Computed values

rev-vdW-DF2 gives Hf(CH3)(NH2)Cp2 adsorbed on Hf/N-terminated HfN(100) a d_Hf–H of the adsorbed species of 2.34 Å, a longest C–C bond in the adsorbed species of 1.47 Å and a d_Hf–N of the adsorbed species of 2.27 Å.